Task: estimate the GAM result for phosphorus substituting for antimony (P(Sb)) (6-fold site) in YPd6Sb4 (space group P-6m2) (1-in-12 replacement).
Answer: mean density of states in a window of roughly ±0.4 eV centred on EF 0.473 states/eV per atom

Task: estimate the r2SCAN result for AuAg12Sn6 (space group R-3).
Answer: mean density of states in a window of roughly ±0.4 eV centred on EF 0.293 states/eV per atom

Task: estimate the r2SCAN result for Ru3Co3Ni2 (space group Pmm2).
Answer: mean density of states in a window of roughly ±0.4 eV centred on EF 0.928 states/eV per atom, spin polarization near EF 1.04 % and highest spin magnetic moment among all atomic sites 2.017 μ_B

Q: What does r2SCAN give for aluminum substituting for indium (Al(In)) (site 3 of 3) in NiIn6 (space group P4/mmm) (1-in-24 replacement)?
A: The mean density of states in a window of roughly ±0.4 eV centred on EF is 0.476 states/eV per atom.

Q: What does r2SCAN give for Se substituting for P in Nb5B2P (space group I4/mcm) (12.5% Se)?
A: The mean density of states in a window of roughly ±0.4 eV centred on EF is 0.271 states/eV per atom.

Task: estimate the PBEsol result for BaAgF6 (space group C2/m).
Answer: mean density of states in a window of roughly ±0.4 eV centred on EF 0.458 states/eV per atom

Q: What does PBEsol give for Pb substituting for Ge (site 1 of 2) in Ba4Ge2O (space group P21/m) (1 in 8)?
A: The mean density of states in a window of roughly ±0.4 eV centred on EF is 0.396 states/eV per atom.

Task: estimate the LDA result for Se substituting for S (site 7 of 10) in HfZr3NbS10 (space group P3m1) (1 in 30).
Answer: mean density of states in a window of roughly ±0.4 eV centred on EF 0.228 states/eV per atom

Q: What does rev-vdW-DF2 give for WHfS4 (space group C2/m)?
A: The mean density of states in a window of roughly ±0.4 eV centred on EF is 0.497 states/eV per atom.

Q: What does r2SCAN give for La8As5S3 (space group R-3m)?
A: The mean density of states in a window of roughly ±0.4 eV centred on EF is 0.334 states/eV per atom.

Q: What does HSE12 give for NbW2Mo5 (space group I4/mmm)?
A: The mean density of states in a window of roughly ±0.4 eV centred on EF is 0.356 states/eV per atom.

Task: estimate the HSE03 result for zirconium substituting for titanium (Zr(Ti)) (site 2 of 4) in Ti7C3N4 (space group R-3m) (doped with 4.76% zirconium).
Answer: mean density of states in a window of roughly ±0.4 eV centred on EF 0.266 states/eV per atom